First-principles data

We ran r²SCAN+U on Sr2NiO4 (I4/mmm, #139) and found that its largest atom-resolved magnetic moment is 0.85 Bohr magnetons, its spontaneous magnetization is 0.00 T, its Fermi-level spin polarization magnitude is 100 % and its E(lowest non-FM order) − E(FM) is 9 meV per magnetic atom.
We ran hybrid DFT (HSE06) on Ca2Nd2Mn2O9 (P321) (remark: 4f moments left out; the magnetic order is undecided) and found that its largest atom-resolved magnetic moment is 2.51 Bohr magnetons, its spontaneous magnetization is 0.12 T and its E(lowest non-FM order) − E(FM) is -2 meV per magnetic atom.